bare bixbyite In2O3(111), F atom (in F5Mo; bonded to Mo; one of 2 alike) of reacted MoF6 (split into F5MoO (with O from the slab, on In) and F (on In)), coverage 0.56 per nm² by r²SCAN on r²SCAN+rVV10 geometries (remark: other products may be lower; less sure, as electrons probably drifted into a level that the hole pulls down) -> Bader charge of F (with the core hole, counting its charge) 0.06 e, adsorbate's gain of Bader electrons with the core hole (which overstates the charge transfer) 0.44
am-HfO2 with a surface OH concentration of 6.7 per nm², F atom (bonded to S; F-S 1.57 Å; one of 2 alike) of intact adsorbed SF4, areal coverage of 0.84 per square nanometer by r²SCAN on r²SCAN+rVV10 geometries (remark: one small patch, and a learned potential made the glass) -> Bader charge of F (ground state) -0.66 e, range of the initial-state F 1s shifts over the like atoms (highest less lowest) 0.21 eV
Ti2AlN (#194), migration of the F interstitial, transition state (highest barrier) for 3D diffusion, F surrounded by 1 Al and 3 Ti, host N off its lattice positions by r2SCAN meta-GGA -> Bader charge of F -0.96 e, Bader volume of F 9.8 Å³
adsorbate-free Al(111), F atom (in F4W; bonded to W, and to Al of the surface; one of 3 alike) of the adsorbed product of the step WF5* → WF4* + F* (earlier: WF6 dissociates at its bond to F), areal coverage of 0.91 per square nanometer by r²SCAN on r²SCAN+rVV10 geometries (remark: not fully relaxed in its magnetic state; may be in another magnetic state; the product may have lower forms) -> Bader charge of F (ground state) -0.82 e, Bader charge of F (with the core hole, counting its charge) -0.10 e, adsorbate's gain of Bader electrons with the core hole (which overstates the charge transfer) 0.58, range of the initial-state F 1s shifts over the like atoms (highest less lowest) 0.42 eV